Q: What does r2SCAN+rVV10 give for AuAlS2 in C2/c?
A: The V_zz at the Al nucleus is -1.49 ×10²¹ V/m², the EFG asymmetry (Al) is 0.48, the magnitude of the Al quadrupole coupling constant is 5.30 MHz, the highest nuclear quadrupole resonance frequency of aluminum is 1.53 MHz, the V_zz at the S nucleus is 5.64 ×10²¹ V/m² and the EFG asymmetry (S) is 0.96.